r2SCAN run on monoclinic Ag2Cd3HgAl2S8 [Pm, no. 6] finished: conduction-band effective mass = 0.20 m_0
TPSS run on orthorhombic K2PtIBr3 [Amm2, no. 38] finished: conduction-band effective mass = 0.65 m_0
r²SCAN+D3(BJ)-ATM run on orthorhombic Ca2ZnO3 [Immm, no. 71] finished: conduction-band effective mass = 0.38 m_0
mBEEF run on orthorhombic SrPb2Se3 [Immm, no. 71] (remark: doubtful) finished: conduction-band effective mass = 0.22 m_0
r2SCAN run on rhombohedral Al5PSb4 [R3m, no. 160] finished: conduction-band effective mass = 0.18 m_0
r²SCAN+D3(BJ) run on monoclinic Bi6Se2S4Te3 [Cm, no. 8] finished: conduction-band effective mass = 0.21 m_0
LDA run on Ba2Sn3O8 [C2/m] finished: conduction-band effective mass = 0.36 m_0
r2SCAN run on monoclinic CdSr3CaO5 [Cm, no. 8] finished: conduction-band effective mass = 0.41 m_0
mTASK run on monoclinic HfSSe [C2/m, no. 12], two-dimensional structure, 5-layer finished: conduction-band effective mass = 0.41 m_0
PBEsol run on triclinic Mg3Mn2SnBr18 [P-1, no. 2] (remark: doubtful: it relaxed to a cell whose proportions differ from the given one's by over 8%) finished: conduction-band effective mass = 1.34 m_0
r2SCAN run on triclinic Zn5CdB2P2O14 [P1, no. 1] finished: conduction-band effective mass = 0.45 m_0
PBEsol+D3(BJ) run on Cd2Al8As7PS2 [Pm] (remark: doubtful) finished: conduction-band effective mass = 0.34 m_0